First-principles data

WSc6O12 [No. 148]
functional: r2SCAN
share of the lattice thermal conductivity that is tunnelling between modes in r2SCAN at 300 K: 14 %
ratio of the best direction's lattice thermal conductivity to the worst's at 300 K by the Boltzmann equation in r2SCAN: 1.31
lattice thermal conductivity in its worst direction at 300 K by the Boltzmann equation in r2SCAN: 5.43 W/(m K)
mean width of the phonons, as a share of their frequency, in r2SCAN at 300 K: 2.6 %
lattice thermal conductivity in its best direction at 300 K by the Boltzmann equation in r2SCAN: 7.12 W/(m K)
free path beyond which half of the heat is carried at 300 K by the Boltzmann equation in r2SCAN: 54.3 nm

NaGaCr2O8 [C2/m]
functional: r2SCAN
share of the lattice thermal conductivity that is tunnelling between modes in r2SCAN at 300 K: 15 %
ratio of the best direction's lattice thermal conductivity to the worst's at 300 K by the Boltzmann equation in r2SCAN: 3.07
share of the heat-carrying phonons' scattering that is by four-phonon collisions at 300 K by the Boltzmann equation in r2SCAN: 21 %

Lu2UO6 [Immm]
functional: r2SCAN
share of the lattice thermal conductivity that is tunnelling between modes in r2SCAN at 300 K: 9 %
ratio of the best direction's lattice thermal conductivity to the worst's at 300 K by the Boltzmann equation in r2SCAN: 1.04
lattice thermal conductivity in its worst direction at 300 K by the Boltzmann equation in r2SCAN: 8.10 W/(m K)
mean width of the phonons, as a share of their frequency, in r2SCAN at 300 K: 3.1 %
lattice thermal conductivity in its best direction at 300 K by the Boltzmann equation in r2SCAN: 8.45 W/(m K)
free path beyond which half of the heat is carried at 300 K by the Boltzmann equation in r2SCAN: 23.9 nm